Computed values

## CsRbK2OI2 (I4mm)
PBEsol results
remark: without LO-TO splitting
highest optical phonon frequency at Γ: 264 1/cm

## As1 Cd4 P2 Rb1 (No. 166)
r2SCAN+rVV10 results
formation enthalpy: -0.3 eV atom⁻¹